r2SCAN on r2SCAN+rVV10 geometries gives Sc replacing Zn at the 180° (213̄0) DW in wurtzite-phase ZnO (array of kinks spaced 2.5 cells apart on an IDB*, wall moves as the kinks move, defect of charge +1, wall area 89 Å²/defect) (remark: not checked against measurements) an energy barrier for moving the defect-free domain wall over the same wall area of 0.486 eV.